First-principles data

r2SCAN+rVV10 gives a top Al atom (originally bonded to 3 O and 3 F) carrying 1 dmae (the surface has 1 F fewer; dmae = 2-dimethylaminoethoxide) on α-Al2O3(0001) slab with a fluorinated surface holding 15.3 F per nm² (simulation cell with a 1.37 nm² cross-section parallel to the surface) a Bader charge of the Al atom of 2.62 e, a total Bader charge of the ligands of -0.81 e, an outward displacement of the Al atom of 0.07 Å, a length of the Al atom's shortest bond to the surface of 1.76 Å and a number of the Al atom's remaining bonds to the surface of 5.